Within r2SCAN meta-GGA, BaPt4Cu in #187 is found to have a theoretical E_g of 0.00 eV. Within r2SCAN meta-GGA, a (10-10) slab of W2Cr3Ga in #164 is found to have a γ_surf of 2.94 J m⁻². Within r2SCAN meta-GGA, the (100) surface of BiPO4 in I41/amd is found to have an IP of 7.61 eV. Within r²SCAN+U, Sr6Mn2Fe2O13 in Pc is found to have an average volume per atom of 13.2 Å³ per atom.